{"compound": "gaseous In(PH3)", "system": "name: (phosphine)indium", "method": "ωB97M-V without VV10//ωB97X-D3(BJ)", "remark": "not checked against measurements", "orientationally averaged static electronic polarizability [Å³]": 16.2}